Task: estimate the r2SCAN result for orthorhombic InAu₅La₆ [Immm].
Answer: imaginary part of the interband dielectric function at 3 eV 5.7 and imaginary part of the interband dielectric function at 5 eV 8.1

Task: estimate the r2SCAN result for SrMgGe2 [Pnma].
Answer: imaginary part of the interband dielectric function at 0.5 eV 28, imaginary part of the interband dielectric function at 0.75 eV 23, imaginary part of the interband dielectric function at 1 eV 22, imaginary part of the interband dielectric function at 1.25 eV 15, imaginary part of the interband dielectric function at 1.5 eV 12 and imaginary part of the interband dielectric function at 2 eV 13

Q: What does r2SCAN give for MgGa [P4/mmm]?
A: The imaginary part of the interband dielectric function at 3 eV is 13 and the imaginary part of the interband dielectric function at 5 eV is 2.0.

Task: estimate the r2SCAN result for cubic Ti₂AgS₄ [Fd-3m].
Answer: imaginary part of the interband dielectric function at 0.5 eV 11, imaginary part of the interband dielectric function at 0.75 eV 11, imaginary part of the interband dielectric function at 1 eV 6.5, imaginary part of the interband dielectric function at 1.25 eV 4.8, imaginary part of the interband dielectric function at 1.5 eV 6.3 and imaginary part of the interband dielectric function at 2 eV 7.5

Q: What does r2SCAN give for tetragonal Rh₈Ru [I4/mmm]?
A: The imaginary part of the interband dielectric function at 0.5 eV is 239, the imaginary part of the interband dielectric function at 0.75 eV is 104, the imaginary part of the interband dielectric function at 1 eV is 70, the imaginary part of the interband dielectric function at 1.25 eV is 58, the imaginary part of the interband dielectric function at 1.5 eV is 52 and the imaginary part of the interband dielectric function at 2 eV is 33.

Q: What does r2SCAN give for hexagonal Pt₂CaSi [P6₂22]?
A: The imaginary part of the interband dielectric function at 3 eV is 12 and the imaginary part of the interband dielectric function at 5 eV is 6.3.

Task: estimate the r2SCAN result for ErS2 [P4/nmm].
Answer: imaginary part of the interband dielectric function at 3 eV 1.2 and imaginary part of the interband dielectric function at 5 eV 8.0

Task: estimate the r2SCAN result for NaLi4Cu3F12 [Im-3].
Answer: imaginary part of the interband dielectric function at 3 eV 0.22 and imaginary part of the interband dielectric function at 5 eV 2.4

Q: What does r2SCAN give for monoclinic Zn₈HfSc₂ [C2/m]?
A: The imaginary part of the interband dielectric function at 0.5 eV is 80, the imaginary part of the interband dielectric function at 0.75 eV is 53, the imaginary part of the interband dielectric function at 1 eV is 39, the imaginary part of the interband dielectric function at 1.25 eV is 27, the imaginary part of the interband dielectric function at 1.5 eV is 21 and the imaginary part of the interband dielectric function at 2 eV is 20.

Task: estimate the r2SCAN result for tetragonal Co₄Fe₃Mn [P4/mmm].
Answer: imaginary part of the interband dielectric function at 3 eV 19 and imaginary part of the interband dielectric function at 5 eV 5.4

Task: estimate the r2SCAN result for LaZn2 [P6/mmm].
Answer: imaginary part of the interband dielectric function at 0.5 eV 47, imaginary part of the interband dielectric function at 0.75 eV 37, imaginary part of the interband dielectric function at 1 eV 35, imaginary part of the interband dielectric function at 1.25 eV 37, imaginary part of the interband dielectric function at 1.5 eV 25 and imaginary part of the interband dielectric function at 2 eV 16

Task: estimate the r2SCAN result for monoclinic Y₄AsPS₂ [P2/m].
Answer: imaginary part of the interband dielectric function at 0.5 eV 4.3, imaginary part of the interband dielectric function at 0.75 eV 2.7, imaginary part of the interband dielectric function at 1 eV 1.5, imaginary part of the interband dielectric function at 1.25 eV 0.82, imaginary part of the interband dielectric function at 1.5 eV 0.51 and imaginary part of the interband dielectric function at 2 eV 0.49

Task: estimate the r2SCAN result for hexagonal Ag₃Pt [P-6m2].
Answer: imaginary part of the interband dielectric function at 0.5 eV 37, imaginary part of the interband dielectric function at 0.75 eV 26, imaginary part of the interband dielectric function at 1 eV 32, imaginary part of the interband dielectric function at 1.25 eV 15, imaginary part of the interband dielectric function at 1.5 eV 9.4 and imaginary part of the interband dielectric function at 2 eV 7.6

Q: What does r2SCAN give for Sc4SbN2S [P-6m2]?
A: The imaginary part of the interband dielectric function at 0.5 eV is 19, the imaginary part of the interband dielectric function at 0.75 eV is 39, the imaginary part of the interband dielectric function at 1 eV is 47, the imaginary part of the interband dielectric function at 1.25 eV is 22, the imaginary part of the interband dielectric function at 1.5 eV is 13 and the imaginary part of the interband dielectric function at 2 eV is 7.8.

Q: What does r2SCAN give for monoclinic AgCu₃ [C2/m]?
A: The imaginary part of the interband dielectric function at 3 eV is 6.2 and the imaginary part of the interband dielectric function at 5 eV is 4.8.

Task: estimate the r2SCAN result for tetragonal ZrYP₂ [P4/mmm].
Answer: imaginary part of the interband dielectric function at 3 eV 10 and imaginary part of the interband dielectric function at 5 eV 8.3

Task: estimate the r2SCAN result for tetragonal ZnCuNi₂ [I4/mmm].
Answer: imaginary part of the interband dielectric function at 0.5 eV 28, imaginary part of the interband dielectric function at 0.75 eV 28, imaginary part of the interband dielectric function at 1 eV 24, imaginary part of the interband dielectric function at 1.25 eV 24, imaginary part of the interband dielectric function at 1.5 eV 23 and imaginary part of the interband dielectric function at 2 eV 17

Task: estimate the r2SCAN result for tetragonal In₃La [I4/mmm].
Answer: imaginary part of the interband dielectric function at 0.5 eV 102, imaginary part of the interband dielectric function at 0.75 eV 61, imaginary part of the interband dielectric function at 1 eV 45, imaginary part of the interband dielectric function at 1.25 eV 36, imaginary part of the interband dielectric function at 1.5 eV 38 and imaginary part of the interband dielectric function at 2 eV 24

Q: What does r2SCAN give for tetragonal Ga₄Pd₃IrCa₂ [P-4m2]?
A: The imaginary part of the interband dielectric function at 0.5 eV is 106, the imaginary part of the interband dielectric function at 0.75 eV is 76, the imaginary part of the interband dielectric function at 1 eV is 33, the imaginary part of the interband dielectric function at 1.25 eV is 31, the imaginary part of the interband dielectric function at 1.5 eV is 21 and the imaginary part of the interband dielectric function at 2 eV is 16.

Task: estimate the r2SCAN result for cubic GaZnMgY [F-43m].
Answer: imaginary part of the interband dielectric function at 3 eV 19 and imaginary part of the interband dielectric function at 5 eV 4.7

Task: estimate the r2SCAN result for tetragonal Sn₃Rh₄Sr₂Ge [P-4m2].
Answer: imaginary part of the interband dielectric function at 3 eV 7.2 and imaginary part of the interband dielectric function at 5 eV 5.3

Task: estimate the r2SCAN result for orthorhombic AlPd₄Ge [Pmc2₁].
Answer: imaginary part of the interband dielectric function at 3 eV 11 and imaginary part of the interband dielectric function at 5 eV 6.5

Q: What does r2SCAN+rVV10 give for monoclinic PdAg₃Br₆Cl₂ [C2/m]?
A: The imaginary part of the interband dielectric function at 0.5 eV is 15, the imaginary part of the interband dielectric function at 0.75 eV is 12, the imaginary part of the interband dielectric function at 1 eV is 13, the imaginary part of the interband dielectric function at 1.25 eV is 11, the imaginary part of the interband dielectric function at 1.5 eV is 6.3 and the imaginary part of the interband dielectric function at 2 eV is 4.7.

Q: What does r2SCAN+rVV10 give for trigonal IrPd₂Te₆ [P-31m]?
A: The imaginary part of the interband dielectric function at 3 eV is 11 and the imaginary part of the interband dielectric function at 5 eV is 4.5.

Q: What does r2SCAN give for trigonal Al₄Y₃Si₆ [P-3m1]?
A: The imaginary part of the interband dielectric function at 0.5 eV is 45, the imaginary part of the interband dielectric function at 0.75 eV is 28, the imaginary part of the interband dielectric function at 1 eV is 19, the imaginary part of the interband dielectric function at 1.25 eV is 16, the imaginary part of the interband dielectric function at 1.5 eV is 16 and the imaginary part of the interband dielectric function at 2 eV is 20.

Q: What does r2SCAN give for hexagonal SnAgMg₆ [P-6m2]?
A: The imaginary part of the interband dielectric function at 0.5 eV is 150, the imaginary part of the interband dielectric function at 0.75 eV is 95, the imaginary part of the interband dielectric function at 1 eV is 56, the imaginary part of the interband dielectric function at 1.25 eV is 46, the imaginary part of the interband dielectric function at 1.5 eV is 39 and the imaginary part of the interband dielectric function at 2 eV is 26.

Task: estimate the r2SCAN result for tetragonal Ir₅Ru₄Nb₄ [I4/m].
Answer: imaginary part of the interband dielectric function at 0.5 eV 106, imaginary part of the interband dielectric function at 0.75 eV 66, imaginary part of the interband dielectric function at 1 eV 56, imaginary part of the interband dielectric function at 1.25 eV 45, imaginary part of the interband dielectric function at 1.5 eV 43 and imaginary part of the interband dielectric function at 2 eV 41

Task: estimate the r2SCAN result for orthorhombic AlNi₂Er₂ [Immm].
Answer: imaginary part of the interband dielectric function at 3 eV 12 and imaginary part of the interband dielectric function at 5 eV 6.0

Q: What does r2SCAN give for Zr3Pd4P3 [Pnma]?
A: The imaginary part of the interband dielectric function at 3 eV is 17 and the imaginary part of the interband dielectric function at 5 eV is 8.7.

Task: estimate the r2SCAN+rVV10 result for hexagonal ScBa₃Te₅ [P6₃/mcm].
Answer: imaginary part of the interband dielectric function at 3 eV 7.5 and imaginary part of the interband dielectric function at 5 eV 9.4

Task: estimate the r2SCAN result for orthorhombic PtZr₂N [Cmcm].
Answer: imaginary part of the interband dielectric function at 3 eV 11 and imaginary part of the interband dielectric function at 5 eV 9.3

Q: What does r2SCAN give for Y2ZnSe [Cmcm]?
A: The imaginary part of the interband dielectric function at 0.5 eV is 41, the imaginary part of the interband dielectric function at 0.75 eV is 43, the imaginary part of the interband dielectric function at 1 eV is 30, the imaginary part of the interband dielectric function at 1.25 eV is 23, the imaginary part of the interband dielectric function at 1.5 eV is 15 and the imaginary part of the interband dielectric function at 2 eV is 7.4.